DFT results

Compound	Space group	System	Method	Remark	Result
CsNa2YBi2	Pbcm	-	DFT (r2SCAN)	-	V/N 38.9 Å³/atom
NiHfTe4	P2/m	-	r2SCAN+rVV10	-	V/N 26.1 Å³/atom
K3TiMn2Sb3Te	Cm	(110) surface	r2SCAN+rVV10	may be polar	surface energy σ 0.42 J/m^2
KMgH3	Pm-3m	(100) surface	DFT (r2SCAN)	-	surface energy σ 0.46 J/m^2
Ba2SrAl2N4	Pnna	-	DFT (r2SCAN)	-	formation energy from the elements -1.14 eV atom⁻¹
TaNbO4	P21	(011) surface	DFT (r2SCAN)	may be polar	surface energy σ 1.26 J/m^2
Y2PtP2S	P1	-	r2SCAN+rVV10	the magnetic order is undecided	largest local moment 0.05 μ_B; magnetisation μ_0M 0.01 T; spin polarization ratio at the Fermi energy (absolute value) 36 %
LaWN2	P4/mmm	-	DFT (r2SCAN)	-	formation energy from the elements -1.18 eV atom⁻¹